formula & symmetry & method & remark & ΔE$_{f}$ [eV per atom] \\
\hline
PtGeF4 & Pmn21 & PBEsol & - & -1.2 \\
tetragonal FeTiN & P4/nmm & SevenNet-l3i5 (machine-learned potential) & - & -1.0 \\
trigonal PtSn$_{2}$S$_{6}$ & P$\bar{3}$m1 & LDA & doubtful: it includes the strain energy of another functional's geometry & -0.5 \\
monoclinic MgSbTe$_{2}$Cl & C2/m & mBEEF & - & -0.8 \\
YRhC & P42/mmc & r²SCAN+rVV10 & - & -0.6 \\
NiCu2Sn4 & C2/m & BEEF-vdW & doubtful: it includes the strain energy of another functional's geometry & 0.0 \\
orthorhombic AlIn$_{2}$BSb$_{4}$ & Amm2 & PET-MAD-S 1.6 (machine-learned potential) & - & 0.1 \\
orthorhombic TiCaN$_{2}$ & Pmmn & BLYP & - & -1.8 \\